DFT results

Sc6As3TeSe2 (space group C2/m)
functional: r2SCAN
real part of the dielectric function at 633 nm: 6.3
ε_2 at 633 nm: 6.0

tetragonal Ti4TaPt5 (space group P4/mmm)
functional: r2SCAN
remark: metallic, and in good metals electrons carry most of the heat
ratio of bulk modulus to shear modulus: 2.11
v_l: 5.00 km s⁻¹
transverse acoustic velocity: 2.70 km s⁻¹
mean acoustic wave velocity: 3.01 km s⁻¹
θ_Debye: 359 K
minimum lattice contribution to the thermal conductivity: 0.93 W/m·K

trigonal CsLiPtBr6 (space group P312)
functional: r²SCAN+rVV10
E_hull: 90 meV per atom
E_coh per atom: 2.96 eV per atom
mass density: 4.35 g/cm³
formation energy with SOC: -1.019 eV per atom

monoclinic CdInVCl6 (space group C2)
functional: r²SCAN+U+rVV10
m_e* (8° from [101]): 0.93 m_0
m_e* (8° from [10−1]): 4.7 m_0
b-axis electron effective mass: 5.5 m_0

tetragonal MgVPt6 (space group P4/mmm)
functional: r2SCAN
incompressibility: 231 GPa

monoclinic RbFePaO5 (space group C2/c)
functional: r²SCAN+U
maximum sphere-projected spin moment: 3.18 μ_B

FePd8 (space group I4/mmm)
functional: r2SCAN
imaginary part of the interband dielectric function at 0.5 eV: 75
imaginary part of the interband dielectric function at 0.75 eV: 53
imaginary part of the interband dielectric function at 1 eV: 50
imaginary part of the interband dielectric function at 1.25 eV: 44
imaginary part of the interband dielectric function at 1.5 eV: 38
imaginary part of the interband dielectric function at 2 eV: 21

monoclinic Ge2IrTe2Se2 (space group C2/m)
functional: r²SCAN+rVV10
N(E_F) including spin-orbit coupling: 0.33 per eV per atom

orthorhombic Na3HF2 (space group Immm)
functional: r²SCAN shifted to the HSE06 gap
RI (long-wavelength limit): 1.42
electronic dielectric constant: 2.02
refractive index at a wavelength of 589 nm: 1.44
birefringence Δn at long wavelengths: 0.013
birefringence at 589 nm: 0.015
Abbe number: 42

cubic PuOs4P12 (space group Im-3)
functional: r2SCAN
closest P–P contact distance: 2.31 Å
first-neighbor distance r(Os–P): 2.36 Å
first-neighbor distance r(Pu–P): 3.10 Å

MnOsSb2O6 (space group P21/c)
functional: r²SCAN+U
volume per atom: 12.5 Å3/atom

Ba2Pd2SbAs (space group P-6m2)
functional: r²SCAN+rVV10
wavelength at the reflectance minimum: 400 nm
reflectance at the local minimum of the reflection spectrum: 19 %

Ba2InIrO6 (space group C2/m)
functional: r²SCAN shifted to the HSE06 gap
refractive index at 19° from [001] at a wavelength of 589 nm: 1.16
RI at 589 nm (along b): 1.66
refractive index n at 19° from [100] (λ = 589 nm): 1.75

orthorhombic Y2RhSi3 (space group Fmmm)
functional: r2SCAN
elastic constant C44: 87.4 GPa
elastic constant C55: 55.8 GPa
elastic constant C66: 53.7 GPa

tetragonal YMg2Pd9 (space group P4/mmm)
functional: r2SCAN
average Bader charge of Y: 1.74 e
average Bader charge of Mg: 1.62 e
average Bader charge of Pd: -0.55 e

CaLaSb4 (space group Cmmm)
functional: r²SCAN+rVV10
imaginary part of the interband dielectric function at 3 eV: 8.8
imaginary part of the interband dielectric function at 5 eV: 6.2

Sr6Sc2Al4O15 (space group C2)
functional: r2SCAN
m* of holes at 17° from the normal to (100): 6.2 m_0
hole effective mass along b: 6.5 m_0
valence-band hole effective mass at an angle of 17° to c: 9.6 m_0

monoclinic Y2Se2S (space group C2/m)
functional: r²SCAN+rVV10 shifted to the HSE06 gap
refractive index at 589 nm approximately along c*: 2.60
refractive index n at 8° from [100] (λ = 589 nm): 2.65
RI at 589 nm (along b): 2.69

Ba2SrTcO6 (space group P21/c)
functional: r2SCAN
average Bader charge of Ba: 1.59 e
average Bader charge of Sr: 1.57 e
average Bader charge of Tc: 2.56 e
average Bader charge of O: -1.22 e

monoclinic SnSbP (space group Cm)
functional: r²SCAN+rVV10
Sn-5s N(E_F) per eV per Sn atom: 0.055
Sn-5p N(E_F) per eV per Sn atom: 0.16
Sb-5s N(E_F) per eV per Sb atom: 0.027
Sb-5p N(E_F) per eV per Sb atom: 0.19
P-3p N(E_F) per eV per P atom: 0.13

hexagonal CsPu3F9 (space group P-6m2)
functional: r²SCAN+U
E_hull: 125 meV per atom
mass density: 6.05 g/cm³

tetragonal ScMg2 (space group I4/mmm)
functional: r2SCAN
closest Mg–Mg contact distance: 3.15 Å
first-neighbor distance r(Sc–Mg): 3.20 Å

monoclinic Cu3(SeO3)2I2 (space group C2/m)
functional: r²SCAN+rVV10
first-neighbor distance r(Se–O): 1.67 Å
first-neighbor distance r(Cu–O): 1.92 Å
first-neighbor distance r(Cu–I): 2.56 Å

tetragonal AgSn5As4 (space group I4/mmm)
functional: r2SCAN
mean Bader atomic volume of silver: 23.1 Å^3
mean Bader atomic volume of tin: 22.6 Å^3
mean Bader atomic volume of arsenic: 25.6 Å^3